First-principles data

DFT-HSE06 run on diamond-cubic Ge (Fd-3m), W on Ge's site, at the measured lattice, charge 0, spin 1, about Td symmetry, nucleus: Ge with 4 Ge at 2.45 Å, 4.03 Å from the atom with the most spin, mean of 12 alike (remark: the isotropic part lacks core polarization) finished: ⁷³Ge principal hyperfine coupling constant of smallest magnitude = -6.96 MHz, germanium-73 hyperfine tensor eigenvalue with the middle absolute value = -6.98 MHz, principal ⁷³Ge HFCC of greatest magnitude = -8.10 MHz
DFT-HSE06 run on rutile germanium(IV) oxide (P4₂/mnm, #136), W_Ge, charge +1, spin 1/2, about D2h symmetry, nucleus: Ge with 6 O at 1.87 to 1.94 Å, 3.47 Å from the atom with the most spin, mean of 4 alike (remark: the isotropic part lacks core polarization) finished: ⁷³Ge principal hyperfine coupling constant of smallest magnitude = -10.9 MHz, germanium-73 hyperfine tensor eigenvalue with the middle absolute value = -11.0 MHz, principal ⁷³Ge HFCC of greatest magnitude = -12.2 MHz